Simulation summary

An indium-on-strontium substitution in orthorhombic SrCuO₂ (1-in-8 replacement) was studied in PBEsol, where its density of states within about 0.4 eV of the Fermi level equals 0.229 states/eV per atom.

Within PBEsol, an arsenic-on-tin substitution in RuSn₂ (space group I4/mcm) (1-in-16 replacement) is found to have a substitution energy of 0.12 eV.

ScAgZn₄ (space group P6₃mc) was studied in r2SCAN+SOC (remark: doubtful: it includes the strain energy of another functional's geometry), where its energy of mixing from ScZn2 and AgZn2 in the P63/mmc structure equals -7.374 meV/atom.

Within r2SCAN, Ta₂Mo (space group I4/mmm) is found to have a density of states within about 0.2 eV of the Fermi level of 0.929 states/eV per atom and a mean Fermi velocity of 4.929 10⁵ m/s.

Neutral interstitial nitrogen in UPd₅Al₂ (space group Fmmm) (32-atom host supercell) was studied in r2SCAN, where its density of states within about 0.4 eV of the Fermi level equals 0.550 states/eV per atom, its spin polarisation near the Fermi level equals 43.97 %, its net spin moment of the cell equals 9.514 μB and its largest spin moment on one atom equals 2.220 μB.

Si substituting for Co in C15 NbCo2 (space group Fd-3m) (1 in 16) was studied in r2SCAN-L (remark: doubtful: it includes the strain energy of another functional's geometry), where its substitution energy equals -1.78 eV.

The (001) surface of ZrPtGa2 (space group Pnma) (9.8 Å film) was studied in r2SCAN, where its density of states within about 0.2 eV of the Fermi level equals 0.537 states/eV per atom.

scheelite-type KReO₄ was studied in HSE06, where its calculated widest gap near the Fermi level equals 5.673 eV and its calculated gap between filled and empty levels equals 5.673 eV.

A lithium-on-mercury substitution in HgZn₂S₃ (space group P2₁) (1-in-4 replacement) was studied in PET-OMAD-S+D3(BJ) (machine-learned potential), where its substitution energy equals -1.38 eV.

An aluminum-on-arsenic substitution (next to 6 Cr and 3 Ti) in TiCrAs (space group P6̄2m) (1-in-9 replacement) was studied in PBEsol, where its lattice constant a equals 6.569 Å, its lattice constant c equals 3.294 Å, its mean distance from the doped site to its 9 nearest neighbours equals 2.488 Å and its change in volume per atom equals 0.509 %.

Neutral antisite silver on the indium sublattice in Y₃PtAuAgIn₃ (space group P3) (27-atom supercell, elemental reference states) was studied in PET-OMAD-S (machine-learned potential), where its defect formation energy equals 0.62 eV.

A 2D form of In₃SeF₇ (space group P3m1) (1 ML) was studied in r2SCAN+D3(BJ) (remark: doubtful), where its electron affinity equals 4.26 eV.

Neutral antisite manganese on the aluminum sublattice in YMn₂Al₂C (space group P4/mmm) (24-atom host supercell) was studied in AM05, where its density of states within about 0.4 eV of the Fermi level equals 0.622 states/eV per atom, its spin polarisation near the Fermi level equals -15.07 %, its net spin moment of the cell equals 11.28 μB and its largest spin moment on one atom equals 3.107 μB.

A neutral hydrogen vacancy defect (site 2 of 2) in K₃H₂GeNO₃ (space group P1̄) (40-atom host supercell) was studied in r2SCAN, where its net spin moment of the cell equals 1 μB and its largest spin moment on one atom equals 0.288 μB.

La₄IrZn₃ (space group Fmmm) was studied in r2SCAN, where its density of states within about 0.4 eV of the Fermi level equals 0.699 states/eV per atom.

Within HLE17, a neutral aluminum vacancy defect (site 2 of 2) in In₂GaAlP₄ (space group Pm) (32-atom host supercell) (remark: doubtful: the cell, or its vacuum, may be too small for this result) is found to have a calculated widest gap near the Fermi level of 1.318 eV. When undoped Al0.25Ga0.25In0.5P (alloy, F-43m) is measured, the band gap is 2.25 eV (disordered alloy, at direct-indirect crossover composition).